Simulation summary

amorphous Al<sub>2</sub>O<sub>3</sub> film on amorphous In<sub>3</sub>GaZn<sub>2</sub>O<sub>8</sub>, O vacancy with added N (charge +1; 0.1 Å into the amorphous In3GaZn2O8 from the interface; nearest its centre are N at 0.0 Å, O at 1.5 Å and Al at 1.9 Å) in a stack
functional: PBEsol on HSE06 geometries
remark: atoms' shifts narrowly missed their lab check; one small model of the interface
initial-state contribution to the defect-induced O 1s binding-energy shift of an atom 3.4 Å from the defect's center: 0.24 eV
initial-state contribution to the defect-induced O 1s binding-energy shift of an atom 3.8 Å from the defect's center: 0.13 eV
initial-state contribution to the defect-induced O 1s binding-energy shift of an atom 3.9 Å from the defect's center: 0.16 eV

amorphous HfO<sub>2</sub> film on amorphous SiO<sub>2</sub>, interstitial O (charge +1; spin moment 1 μB; 0.6 Å into the amorphous HfO2 from the interface; nearest its centre are O at 0.0 Å, O at 1.3 Å and Hf at 2.4 Å) in a stack
functional: PBEsol on HSE06 geometries
remark: atoms' shifts narrowly missed their lab check; one small model of the interface; a lower structure may be missing
initial-state contribution to the defect-induced O 1s binding-energy shift of an atom 1.3 Å from the defect's center: 4.80 eV
initial-state contribution to the defect-induced Hf 4f binding-energy shift of an atom 2.4 Å from the defect's center: 0.46 eV
initial-state contribution to the defect-induced O 1s binding-energy shift of an atom 2.5 Å from the defect's center: 0.66 eV
initial-state contribution to the defect-induced Si 2p binding-energy shift of an atom 2.6 Å from the defect's center: 1.54 eV
initial-state contribution to the defect-induced O 1s binding-energy shift of an atom 2.7 Å from the defect's center: 0.22 eV
defect-induced O 1s core-level binding energy shift (initial-state approximation, single atom at 2.8 Å from the defect centre, lower-valued of 2 groups there): 0.23 eV

amorphous Al<sub>2</sub>O<sub>3</sub> film on amorphous InGaZn<sub>4</sub>O<sub>7</sub>, O vacancy (charge +2; 2.2 Å into the amorphous InGaZn4O7 from the interface; nearest its centre are Zn at 2.4 Å, Zn at 2.4 Å and Zn at 2.5 Å) in a stack
functional: PBEsol on HSE06 geometries
remark: atoms' shifts narrowly missed their lab check; one small model of the interface
initial-state contribution to the defect-induced O 1s binding-energy shift of an atom 3.0 Å from the defect's center: 0.78 eV
initial-state contribution to the defect-induced O 1s binding-energy shift of an atom 3.1 Å from the defect's center: 0.44 eV
initial-state contribution to the defect-induced O 1s binding-energy shift of an atom 3.2 Å from the defect's center: 0.64 eV
initial-state contribution to the defect-induced O 1s binding-energy shift of an atom 3.3 Å from the defect's center: 0.61 eV
defect-induced O 1s core-level binding energy shift (initial-state approximation, single atom at 3.5 Å from the defect centre, lower-valued of 2 groups there): 0.48 eV
defect-induced initial-state O 1s binding-energy shift for one atom 3.5 Å from the defect center (higher-valued of 2 site types at that distance): 0.68 eV

amorphous Hf<sub>0.5</sub>Zr<sub>0.5</sub>O<sub>2</sub> film on amorphous SiO<sub>2</sub>, O vacancy (charge -2; 5.6 Å into the amorphous Hf0.5Zr0.5O2 from the interface; nearest its centre are Zr at 1.9 Å, Zr at 2.1 Å and O at 2.2 Å) in a stack
functional: PBEsol on HSE06 geometries
remark: atoms' shifts narrowly missed their lab check; one small model of the interface; includes a wider rearrangement of the stack
defect-induced initial-state O 1s binding-energy shift for one atom 2.7 Å from the defect center (higher-valued of 2 site types at that distance): -0.27 eV
defect-induced O 1s core-level binding energy shift (initial-state approximation, single atom at 2.9 Å from the defect centre, lower-valued of 2 groups there): -0.34 eV
defect-induced initial-state O 1s binding-energy shift for one atom 2.9 Å from the defect center (higher-valued of 2 site types at that distance): 0.06 eV
initial-state contribution to the defect-induced O 1s binding-energy shift of an atom 3.1 Å from the defect's center: -0.31 eV
initial-state contribution to the defect-induced O 1s binding-energy shift of an atom 3.2 Å from the defect's center: -0.24 eV
defect-induced O 1s core-level binding energy shift (initial-state approximation, single atom at 3.6 Å from the defect centre, lower-valued of 2 groups there): -0.33 eV

Si(001) with an overlayer of HfO<sub>2</sub>, Si dangling bond (backed by three Si) with added OH (charge 0; 0.5 Å into the amorphous HfO2 from the interface; nearest its centre are O at 0.5 Å, H at 1.0 Å and Si at 1.3 Å) in a stack
functional: PBEsol on HSE06 geometries
remark: atoms' shifts narrowly missed their lab check; one small model of the interface
initial-state contribution to the defect-induced O 1s binding-energy shift of an atom 3.2 Å from the defect's center: -0.08 eV
initial-state contribution to the defect-induced O 1s binding-energy shift of an atom 3.3 Å from the defect's center: 0.02 eV
initial-state contribution to the defect-induced O 1s binding-energy shift of an atom 3.4 Å from the defect's center: 0.00 eV
mean initial-state Hf 4f core-electron binding energy shift (ΔCEBE) induced by the defect on 2 atoms lying 3.9 Å from its centre: -0.02 eV
initial-state contribution to the defect-induced O 1s binding-energy shift of an atom 4.0 Å from the defect's center: 0.00 eV
mean initial-state O 1s core-electron binding energy shift (ΔCEBE) induced by the defect on 2 atoms lying 4.1 Å from its centre: -0.01 eV

non-crystalline HfO<sub>2</sub> confined between the (001) faces of two Ti<sub>3</sub>AlC electrodes, Cl on O's site (1.9 Å into the amorphous HfO2 from the electrode's outer plane; nearest its centre are Cl at 0.0 Å, Al at 2.2 Å and Hf at 2.6 Å) in a stack
functional: PBEsol on r²SCAN geometries
remark: atoms' shifts narrowly missed their lab check; one small model of the interface; the stack's own moments are left out
initial-state O 1s core-level shift (CLS) in binding energy due to the defect for a single atom at 3.2 Å from its centre (3rd highest in value of 3 inequivalent sites there): 0.02 eV
initial-state O 1s core-level shift (CLS) in binding energy due to the defect for a single atom at 3.2 Å from its centre (2nd highest in value of 3 inequivalent sites there): 0.18 eV
defect-induced ΔE<sub>B</sub>(O 1s) (initial state, one atom 3.2 Å from the defect center, highest of 3 distinct values there): 0.27 eV
initial-state contribution to the defect-induced Hf 4f binding-energy shift of an atom 3.2 Å from the defect's center: 0.12 eV
initial-state contribution to the defect-induced O 1s binding-energy shift of an atom 3.3 Å from the defect's center: 0.07 eV
initial-state contribution to the defect-induced Ti 2p binding-energy shift of an atom 3.3 Å from the defect's center: 0.10 eV

amorphous Al<sub>2</sub>O<sub>3</sub> film on amorphous InGaZnO<sub>4</sub>, O vacancy with added N (charge +4; spin moment 1 μB; 3.4 Å into the amorphous InGaZnO4 from the interface; nearest its centre are N at 0.0 Å, O at 1.3 Å and O at 1.3 Å) in a stack
functional: PBEsol on HSE06 geometries
remark: atoms' shifts narrowly missed their lab check; one small model of the interface; includes a wider rearrangement of the stack; an unsure alignment; atoms move off their sites; the defect has rebonded away from its first site
defect-induced O 1s core-level binding energy shift (initial-state approximation, single atom at 1.3 Å from the defect centre, lower-valued of 2 groups there): 2.59 eV
defect-induced initial-state O 1s binding-energy shift for one atom 1.3 Å from the defect center (higher-valued of 2 site types at that distance): 3.08 eV
initial-state contribution to the defect-induced Ga 2p binding-energy shift of an atom 2.0 Å from the defect's center: 0.69 eV
initial-state contribution to the defect-induced O 1s binding-energy shift of an atom 2.9 Å from the defect's center: 0.48 eV
initial-state contribution to the defect-induced O 1s binding-energy shift of an atom 3.0 Å from the defect's center: 0.58 eV
initial-state contribution to the defect-induced O 1s binding-energy shift of an atom 3.1 Å from the defect's center: 0.63 eV

amorphous HfO2 on amorphous InGa3Zn2O8, Al on Ga's site with added H (charge +1; 1.4 Å into the amorphous InGa3Zn2O8 from the interface; nearest its centre are Al at 1.6 Å, H at 1.6 Å and O at 1.8 Å) in a stack
functional: PBEsol on HSE06 geometries
remark: atoms' shifts narrowly missed their lab check; one small model of the interface
initial-state contribution to the defect-induced O 1s binding-energy shift of an atom 3.0 Å from the defect's center: 0.01 eV
initial-state contribution to the defect-induced O 1s binding-energy shift of an atom 3.1 Å from the defect's center: 0.13 eV
initial-state contribution to the defect-induced O 1s binding-energy shift of an atom 3.3 Å from the defect's center: -0.07 eV
initial-state contribution to the defect-induced Ga 2p binding-energy shift of an atom 3.4 Å from the defect's center: 0.36 eV
initial-state contribution to the defect-induced O 1s binding-energy shift of an atom 3.4 Å from the defect's center: 0.43 eV
initial-state contribution to the defect-induced Zn 2p binding-energy shift of an atom 3.6 Å from the defect's center: 1.17 eV